Compound	Symmetry	Case	Method	Remark	Result
alpha-quartz SiO2	P3221	S on O's site next to interstitial O, in its lowest form at each charge	DFT-HSE06	it may have changed its form; not checked against measurements	change in defect formation energy at -2% biaxial strain in the (001) plane for charge state -2, with the Fermi level at the VBM 483 meV
monoclinic Ga2O3	-	zinc–lithium defect pair (Zn_Ga–Li_i), most stable geometry for each charge state	DFT-HSE06	the supercell may bias an open shell's anisotropy; a charge isn't stable at this strain; not checked against measurements	change in defect formation energy at -2% biaxial strain in the (001) plane for charge state +1, with the Fermi level at the VBM 508 meV